{"compound": "clean RuAl(110) surface", "system": "C atom (bonded to 3 H and Pt, and to 2 Ru of the surface) of intact adsorbed Pt(MeCp)Me3, adsorption density 1.00 nm⁻²", "method": "r2SCAN ΔSCF on r2SCAN+rVV10 geometries", "remark": "its lab check passed, but had no case like this; partly dissociated, with a bond stretched by over 18%; at best metastable, as a reacted form is lower", "core-level C 1s binding energy (from the Fermi level, calibrated to one measured line) [eV]": 284.22}
{"compound": "amorphous ternary oxide containing indium and zinc in a mole ratio of 1 to 3", "system": "O atom (bonded to 1 In and 3 Zn; 3.84 Å from the defect) at an O vacancy (charge +2; the missing O was bonded to 1 In and 3 Zn; nearest metals Zn at 2.1 Å, In at 2.2 Å, Zn at 2.3 Å, Zn at 2.4 Å and In at 3.4 Å)", "method": "r2SCAN", "remark": "such values missed their lab check; a learned potential made the glass; includes a lasting rearrangement of the glass", "quadrupole coupling C_Q of ¹⁷O [MHz]": -2.78, "field-gradient asymmetry η": 0.67}
{"compound": "OH-terminated amorphous Al2O3 (7.2 OH nm⁻²)", "system": "reaction O-H* + MoF6 → O-MoF5* + HF at a full inhibitor layer of bis(dimethylamino)dimethylsilane (bound by SiMe2(NMe2)2 + H* → SiC4H12N* + C2H7N; 1.8 per nm²), less one molecule per cell,, 1.11 nm² surface unit cell", "method": "r2SCAN+rVV10", "remark": "one patch of a glass that a learned potential made; the slab has a lower form", "Bader charge of the reacting O atom at the transition state [e]": -1.24, "Bader charge of the reacting H atom at the transition state [e]": 0.68, "Bader charge of the reacting Mo atom at the transition state [e]": 2.97, "Bader charge of the reacting F atom at the transition state [e]": -0.76}
{"compound": "e + HfCl(NH2)2 → Cl + Hf(NH2)2+ + 2e (dissociative ionization, gas phase)", "method": "B2GP-PLYP-D3(BJ)//ωB97X-D3(BJ)", "remark": "not checked against measurements", "thermochemical threshold energy at 0 K [eV]": 11.47}
{"compound": "gas-phase dissociative ionization e⁻ + Mo(CO)5(CNMe) → Mo(CO)4(CNMe) + CO⁺ + 2 e⁻", "system": "CNMe: methyl isocyanide", "method": "r2SCAN-D4//ωB97X-D3(BJ)", "remark": "not checked against measurements", "thermochemical threshold energy at 0 K [eV]": 15.58}
{"compound": "gas-phase dissociation InH2(SMe)⁻ → InH(SMe)⁻ + H", "method": "ωB97M-V//ωB97X-D3(BJ)", "remark": "not checked against measurements", "dissociation energy at 0 K [eV]": 1.81}
{"compound": "the gas-phase reaction Cu(hfac)(NMe3) → Cu(hfac) + NMe3", "system": "hfac: hexafluoroacetylacetonato", "method": "a collision-limit estimate on CCSD(T)//PBE0-D3(BJ)", "remark": "not checked against measurements", "log10 of an upper bound on the high-pressure rate constant in s⁻¹ (200 °C)": 0.2, "log10 of an upper bound on the high-pressure rate constant in s⁻¹ (300 °C)": 3.4, "log10 of an upper bound on the high-pressure rate constant in s⁻¹ (400 °C)": 5.7}
{"compound": "gas-phase dissociation SnMe3(OSiH3) → SnMe2(OSiH3) + CH3", "method": "ωB97M-V//ωB97X-D3(BJ)", "remark": "not checked against measurements", "bond dissociation energy at 0 K [eV]": 2.96}
{"compound": "a-InGaZnO (In:Ga:Zn = 3:2:1)", "system": "O atom (bonded to 3 In and 1 Ga at 1.95 to 2.39 Å), no defects, quench #2", "method": "r2SCAN", "remark": "such values missed their lab check; a learned potential made the glass; the sign means little, as η is near 1", "quadrupole coupling C_Q of ¹⁷O [MHz]": 1.93, "field-gradient asymmetry η": 0.96}
{"compound": "Ru(C2H5)Cp(CO)2 adsorbed on Ru(0001) precovered with 7.5 O per nm²", "system": "1.59 nm² surface supercell", "method": "optB88-vdW//rev-vdW-DF2", "remark": "the same calculation in rev-vdW-DF2 missed its lab check on clean surfaces; an adsorbed state may be short-lived", "adsorption energy (negative if bound) [eV]": -1.68, "change in adsorption energy from the clean surface (positive if weaker) [eV]": 0.97}
{"compound": "InGaZnO4 quenched into the amorphous state at 3 K ps⁻¹", "system": "O atom (neighbours Ga at 1.85 Å (which has 4 O), Zn at 1.96 Å (3 O), Zn at 1.99 Å (5 O); 2.73 Å from the defect) at an O vacancy (charge +1; the missing O was bonded to 1 In, 1 Ga and 1 Zn; nearest metals In at 1.8 Å, Ga at 2.2 Å, Zn at 2.2 Å, Zn at 2.8 Å and Ga at 3.0 Å)", "method": "LAK on r2SCAN geometries", "remark": "a learned potential made the glass; it may ionize in a larger cell; this form is never the stable one in HSE06", "net s spin on the atom (in its PAW sphere) [electrons]": 0.009, "net p spin on the atom (in its PAW sphere) [electrons]": 0.043}
{"compound": "amorphous ternary oxide containing gallium and zinc in a mole ratio of 1 to 1", "system": "Ga atom (neighbours O at 1.82, 1.83 and 1.85 Å; nearest metal Zn at 3.14 Å; 1.9 Å from the defect) at an O vacancy (charge +1; the missing O was bonded to 2 Ga and 1 Zn; nearest metals Ga at 1.8 Å, Ga at 1.9 Å, Zn at 2.6 Å, Ga at 3.5 Å and Ga at 3.8 Å)", "method": "r2SCAN", "remark": "not checked against measurements; a learned potential made the glass; this method's Ga and In couplings were 30 to 70% too small in two measured radicals; the isotropic part lacks core polarization; this form is never the stable one in HSE06", "isotropic ⁶⁹Ga hyperfine coupling [MHz]": 662, "principal ⁶⁹Ga hyperfine value (smallest in size) [MHz]": 618, "principal ⁶⁹Ga hyperfine value (middle in size) [MHz]": 621, "principal ⁶⁹Ga hyperfine value (largest in size) [MHz]": 747}
{"compound": "Br-terminated Si(100)-(2×1) (one Br per dimer atom)", "system": "one impact of a neutral 5 eV H atom, incident along the normal, aimed at a point 0.1 Å from the highest Si atom, on a line that passes 0.77 Å from Br 2.1 Å above the top and 0.10 Å from Si at the top, slab at 0 K", "method": "PBEsol on r2SCAN geometries", "remark": "not checked against measurements; a longer run might end differently; one trajectory, not a mean", "lasting energy change (of the relaxed slab holding the H and whatever left it, at rest, over the untouched slab and the free projectile) [eV]": -1.20}
{"compound": "monoclinic Hf0.5Zr0.5O2, space group P21/c, doped with lutetium (6.25% of cation sites) and containing 1.56% compensating oxygen vacancies", "system": "on a (001) polar-phase template at +2% epitaxial strain, in its own energetically favored orientation, one Hf15Zr15Lu2O63 quasirandom configuration", "method": "r2SCAN+rVV10", "volume per cation site [Å³]": 35.06, "mean in-plane stress (positive if tensile) [GPa]": 0.1}
{"compound": "wurtzite GaN", "space_group": "P63mc", "system": "Si on Ga's site next to a vacancy of Ga, charge +1, spin 3/2, about C1 symmetry, nucleus: N with 3 Ga at 1.92 to 1.94 Å, 3.6 Å from the atom with the most spin, mean of 2 alike", "method": "HSE06", "remark": "a state with opposed spins is lower; the ground state is unsure", "principal ¹⁴N hyperfine value (smallest in size) [MHz]": -1.21, "principal ¹⁴N hyperfine value (middle in size) [MHz]": -1.27, "principal ¹⁴N hyperfine value (largest in size) [MHz]": 37.7, "core-polarization part of the isotropic ¹⁴N hyperfine coupling [MHz]": -13.2}
{"compound": "amorphous-phase AlOF", "system": "reaction Al* + F* + HCOOH(g) → Al(HCOO)* + HF(g) at a top Al atom (originally bonded to 4 F and 2 O), with surface reconstruction, 1.39 nm² surface cell", "method": "r2SCAN+rVV10", "remark": "not checked against measurements; one site of one small amorphous model", "reaction energy of the ligand's uptake [eV]": -0.78}